DFT results

[r²SCAN] Zr4Sb3 (I-43d): total DOS at the Fermi energy calculated with SOC = 0.74 per eV per atom
[r2SCAN+U+rVV10] triclinic C10H22MnN4O16P4 (P-1): conduction-band effective mass = 26.00 mₑ